With PBE, we obtain for SrCa2Cr6Ge6 (Immm) a lattice constant a of 4.063 Å, a lattice constant b of 11.30 Å and a lattice constant c of 12.21 Å.

Calculations on Al3P2As (P3m1) with PBE yield a lattice constant a of 3.938 Å, a lattice constant c of 19.41 Å, a density of 2.775 g/cm³, a mean distance to the nearest neighbour of 2.406 Å, a shortest distance from P to its first shell of neighbours of 2.393 Å and a longest distance from P to its first shell of neighbours of 2.403 Å.